First-principles data

| Formula | Space group | Case | Functional | Formation energy per atom [eV/atom] | experimental value |
|---|---|---|---|---|---|
| InAlSe$_3$ | #169 | - | r2SCAN+rVV10 | -0.85 | - |
| CaLa$_2$Sb$_2$ | #127 | - | r2SCAN+rVV10 | -1.27 | - |
| Co$_6$Al$_5$Ge | #65 | - | r2SCAN | -0.46 | - |
| Sc$_3$SbS | #15 | - | r2SCAN+rVV10 | -1.29 | - |
| Li$_7$Ti$_7$Nb$_5$O$_{30}$ | #143 | - | r2SCAN+rVV10 | -2.99 | - |
| LiMn(CO$_3$)$_2$ | #2 | - | r2SCAN+rVV10 | -1.81 | - |
| Cs$_2$CuNbSe$_4$ | #70 | - | r2SCAN+rVV10 | -1.16 | - |
| HoCd | Pm-3m | - | r2SCAN | -0.39 | - |
| Ni$_2$SnSe$_3$ | #164 | - | r2SCAN+rVV10 | -0.37 | - |
| Mn$_3$Si | #107 | - | r2SCAN | -0.22 | Mn3Si (Fm-3m): formation enthalpy = -136.8 kJ/mol |
| K3Nb(O2)4 | I-42m | - | r2SCAN | -1.54 | - |
| FeGa$_8$Si$_7$O$_{28}$ | #1 | - | PBE0 | -2.32 | - |
| ZnSnSb$_2$ | #122 | - | r2SCAN+rVV10 | -0.08 | - |
| HoSb | Fm-3m | no spin | r2SCAN+rVV10 | -1.37 | - |
| GaAl$_{35}$As$_{36}$ | #164 | - | r2SCAN | -0.30 | - |
| KLuZnSe$_3$ | #63 | - | r2SCAN | -1.59 | - |
| Ge$_2$Te$_3$ | #166 | - | rev-vdW-DF2 | -0.03 | - |
| Zr$_3$Sb | #82 | - | r2SCAN | -0.57 | - |
| SrZrO$_3$ | #63 | - | r2SCAN+rVV10 | -3.65 | SrZrO3 (Pnma): formation enthalpy = -422.6 kcal/mol (298 K) |
| GdMoO$_4$Cl | #12 | - | r2SCAN | -2.71 | - |
| Li3IrO4 | Cmmm | - | r2SCAN | -1.65 | - |
| Sr2PtZn | R3m | - | rev-vdW-DF2 | -0.61 | - |
| LiBaAs | #187 | - | r2SCAN+rVV10 | -1.15 | - |
| Fe$_{19}$Si$_{12}$O$_{48}$ | #2 | - | r2SCAN | -2.16 | - |